First-principles data

Calculations on W2OsB2 (Pnnm, #58) (r2SCAN-optimized geometry with lattice parameters c < a < b) with LAK + Boltzmann transport with a constant mean free path (remark: not checked against measurements) yield a relative resistivity change in a transverse magnetic field (orbital effect, averaged over three axes, B times mean free path of 100 T nm) of 4.1 %, a relative resistivity change in a transverse magnetic field (orbital effect, averaged over three axes, B times mean free path of 1000 T nm) of 75 %, a relative resistivity change from orbital motion in a longitudinal magnetic field, averaged over three axes at Bℓ = 100 T nm of 2.3 % and a relative resistivity change from orbital motion in a longitudinal magnetic field, averaged over three axes at Bℓ = 1000 T nm of 31 %.
With ωB97M-V/SMD//B3LYP-D4 with 12 explicit outer waters plus a DLPNO-CCSD(T) correction found without them, we obtain for the aqueous equilibrium [GeCl3(OH)3]²⁻ + Cl⁻ + H⁺ ⇌ [GeCl4(OH)2]²⁻ + H2O (remark: not checked against measurements, and ωB97M-V/SMD's mean absolute error on binding constants is 1.8 log units; a species often fell apart among outer waters) a log K_eq at 25 °C of 0.0.
Calculations on the etch reaction AlF3(s) + Hacnac(g) → AlF2(acnac)(g) + HF(g) (acnac = 4-iminopent-2-en-2-olate) of AlF3 bulk (R-3c) with ωB97M-V//r²SCAN+rVV10 (remark: only r2SCAN+rVV10 has a lab check's verdict) yield an overall reaction energy per atom removed of 2.18 eV.
Calculations on W_Mo at the (112) CTB in Mo (Im-3m, #229) with PBEsol on r²SCAN geometries (remark: not checked against measurements) yield a segregation energy at the site closest to the fault plane (negative = bound) of 0.007 eV.
With PBE0-D3(BJ)/SMD//B3LYP-D4, we obtain for the aqueous cleavage of the Si-N bond of Si(OH)2-NH in the ring Si(OH)2NH(SiH2NH)2 (a cluster model of silicon nitride) by F⁻ (3 additional explicit water molecules, 1 M etchant, associative mechanism) (remark: this method missed its lab check; ωB97M-V's Si-N barriers are far below those from measured etch rates) an overall free-energy barrier ΔG‡ (25 °C, largest climb from the reactants or any earlier minimum) of 64.0 kJ/mol and a log₁₀(k_TST/s⁻¹) per bond (25 °C, [etchant] = 1 M) of 1.6.
With ωB97M-V//ωB97X-D3(BJ), we obtain for the gas-phase dissociation HfMe(OMe)⁻ → HfMe⁻ + OCH3 (remark: not checked against measurements) a 0 K dissociation energy of 5.36 eV.
With rev-vdW-DF2//r²SCAN+rVV10, we obtain for monolayer MoS2 with 2.9 F per nm² adsorbed (1.40 nm² surface cell) (remark: a rebuilt layer, which a real surface needn't reach; its electronic state is in doubt) a surface-modification-induced change in vacuum level relative to the electrostatic potential at the slab center of 0.19 eV.
Calculations on N_O in amorphous In-Ga-Zn-O (In:Ga:Zn = 3:2:1) (O site originally coordinated by two Ga at 1.85 and 1.88 Å and one In at 2.20 Å) with HISS (remark: a learned potential made the glass; not checked against measurements, and a related check on crystals missed; a single hole may be bound too weakly; one site in one model) yield an effective correlation energy U_eff of 0.89 eV.
Calculations on the gas-phase dissociative ionization e⁻ + RhCp(NCMe) → RhCp⁺ + MeCN + 2 e⁻ (NCMe: acetonitrile) with r²SCAN-D4//ωB97X-D3(BJ) (remark: not checked against measurements) yield a thermochemical reaction threshold ΔE(0 K) of 7.86 eV.
Calculations on a 5-layer stack of WSe2 in AbA BcB CaC BcB CaC stacking (anion positions in capital letters, lowest atomic plane first) with DFT (LDA) (remark: not checked against measurements) yield a calculated electronic band gap of 0.97 eV.
With rev-vdW-DF2, we obtain for the reaction NbCp(CO)4* → Nb(cyclo[CCHCHCHCH])(CO)4* + H* on Si-terminated NbSi2(10-12) precovered with 15.6 Nb per nm² (surface cell area 2.05 nm²) (remark: the barrier may be too high, as the path starts above the reactants' lowest state) a C–H distance in the transition state, breaking bond of 1.54 Å, an abs(ν_imag) at the TS, rigid slab of 1019 cm-1, a Q_ads^TS (Bader, net) of -5.50 e and a ZPVE correction to the forward barrier height of -0.29 eV.
Calculations on RbTe2O6 (Fd-3m, #227) (r2SCAN-optimized geometry) with r²SCAN+SOC + Boltzmann transport with a constant mean free path (remark: the same calculation in r2SCAN missed its lab check; its Fermi surface is small, so slight doping could change this greatly; the mean Hall coefficient's sign depends on the scattering that is assumed) yield an ordinary Hall coefficient for ω_cτ ≪ 1 at 295 K (R_H < 0 for electrons) of 45.8 ×10⁻¹⁰ m³/C.